Computed values

With r²SCAN with semicore states, we obtain for an In atom (bonded to 5 O at 2.02 to 2.44 Å) in a-InGaZnO (In:Ga:Zn = 3:2:1) (defect-free, melt-quenched sample 4) (remark: such values missed their lab check, which had only other elements; a learned potential made the glass) an indium-115 quadrupolar coupling C_Q of -141 MHz.
Calculations on a Mn_{Ga}-V_{N} pair in wurtzite gallium(III) nitride (spin state with total moment 4 μB for defect charge +1 and 5 μB for defect charge 0, metastable form of the defect at charge +1) with HISS (remark: such values missed their lab check) yield an E_em^vert (e⁻ capture, initial q = +1) of 2.28 eV, a vertical photoionisation energy for electron release from charge state 0 of 3.62 eV, a photon energy of vertical emission on hole capture at charge 0, if radiative of 0.43 eV and an E_abs for hole photoemission to the valence band from q = +1 (vertical) of 1.77 eV.